According to DD-PBE0, one added water molecule (whole or as two hydroxyls) in amorphous In2O3 (mean over sites beside voids, Fermi level at the conduction band minimum, against water vapour) (remark: a learned potential made the glass; not checked against measurements, and a related check on crystals missed; without dispersion) has a formation energy (charge 0, as two hydroxyls) of -1.15 eV and a formation energy (charge 0, as a whole molecule) of -0.47 eV.

At the r²SCAN level, a C dopant on an O site in hafnon (hafnium silicate) (remark: the spin is unsure) shows a C local moment for q = -1 (PAW sphere) of 0.36 μ_B.

According to unimolecular rate theory on ωB97M-V//PBE0-D3(BJ), gaseous SiH(CH3)3 (p = 10 Pa, p(N2) = 100 Pa) (remark: this method missed its lab check on main-group rates) has a log10(k_tot/s⁻¹) for one-step unimolecular decomposition at 100 °C of -30.9, a log10(k_tot/s⁻¹) for one-step unimolecular decomposition at 200 °C of -21.5, a log10(k_tot/s⁻¹) for one-step unimolecular decomposition at 300 °C of -15.3, a log10(k_tot/s⁻¹) for one-step unimolecular decomposition at 400 °C of -10.8 and a temperature giving a total first-order rate constant of 0.01 s⁻¹ for one-step unimolecular decomposition of 705 °C.

At the r²SCAN level, an O atom (bonded to 4 Zn; 3.13 Å from the defect) at an O vacancy (charge +2; the missing O was bonded to 4 Zn; nearest metals Zn at 1.9 Å, Zn at 2.4 Å, Zn at 2.7 Å, Zn at 2.8 Å and Ga at 3.1 Å) in amorphous gallium-zinc oxide (1:5 Ga:Zn) (remark: not checked against measurements; a learned potential made the glass; includes a lasting rearrangement of the glass; without the cell's charged background, about 0.2 eV higher per unit of positive charge; with the core hole its sign may differ) shows an initial-state O 1s core-level binding energy shift relative to the O average in the defect-free film of 0.78 eV and an initial-state oxygen 1s core-electron binding energy minus that of the same atom without the defect of 0.72 eV.